Compound & Functional & Al-P distance to the leaving ligand in the reactant [Å] & Total Wiberg-Mayer bond order to the leaving ligand & Relaxed force constant of the bond that breaks [N/m] & Bader charge on the leaving ligand in the reactant [e] & Electronic dissociation energy to unrelaxed fragments [kJ/mol] \\
\hline
gas-phase reaction AlMeCl2(PMe3) → AlMeCl2 + PMe3 & PBE0-D3(BJ) & 2.432 & 0.60 & 104 & 0.07 & 189 \\